DFT results

Ac4Bi3Po (space group Pm-3m), hydrogen in an interstitial position; r2SCAN+rVV10; E_bind (single H interstitial) 0.13 eV; ΔV on adding one H atom 1.3 Å³; change in the cell's net magnetic moment due to a single hydrogen interstitial 0.00 μB